DFT results

Compound & Method & Remark & Valence-band offset (AlGaAs$_2$ minus PbS) [eV] & Conduction-band offset (AlGaAs$_2$ minus PbS) [eV] \\
\hline
AlGaAs$_2$(100) (P$\bar{4}$m2) [zincblende (110)] deposited on lead sulfide (100) (Fm$\bar{3}$m) & r2SCAN+rVV10 with HSE06 band edges & this method missed its lab check & 0.09 & 1.54 \\